Computed values

We ran DFT-r2SCAN on discandium carbide [P-3m1] (at 4 GPa) and found that its volumetric change is -4.540 %.

When Fe2CoAlC [P4/mmm] (at 6 GPa) is calculated with DFT-PBEsol, the volumetric change is -2.462 %.